First-principles data

| Crystal | Symmetry | Case | Method | Surface energy γ [J m-2] |
|---|---|---|---|---|
| ZnGeN2 | R3m | (11-20) slab, d_slab = 6.4 Å | DFT (PBEsol) | 1.3 |